Simulation summary

r²SCAN gives Au$_2$SnP$_2$ (P$\bar{3}$m1) an enthalpy of formation of 0.2 eV atom⁻¹. r²SCAN predicts that Ge$_2$Hg$_2$S$_3$Te (Cm) (remark: doubtful: it includes the strain energy of another functional's geometry) has an enthalpy of formation of -0.1 eV atom⁻¹.